gas-phase reaction Ru(tmm)(CO)2 + C6H5OH → RuH(OC6H5)(tmm)(CO)2, second reactant: a molecular model of a phenolic hydroxyl; surface modeled: an oxidised carbon mask, or a resist; tmm: trimethylenemethane
functional: ωB97X-D3(BJ)
remark: a species has a lower, rearranged form; a species is a high-lying triplet, not what would really form
partial charge on the product's ruthenium atom (Hirshfeld scheme): 0.34 e